Simulation summary

Task: estimate the r²SCAN+D3(BJ)+SOC result for PdAu₄Ag₃ (#139) (biaxial ε_∥ = +1.2%, (001) plane).
Answer: theoretical band-gap energy 0.00 eV

Task: estimate the HSE12s result for SrCo₂Ga₅ (#71).
Answer: theoretical band-gap energy 0.00 eV

In the lab, MnNi3 (ordered fcc, Pm-3m) shows a band gap of 0 eV (metallic, no gap).
Q: What does DFT (r2SCAN) give for MnNi₃ (#139)?
A: The theoretical band-gap energy is 0.00 eV.

Q: What does DFT (PBEsol) give for Fe5Co2Pt (R3m) (+4.5% biaxial strain in the (0001) plane)?
A: The theoretical band-gap energy is 0.00 eV.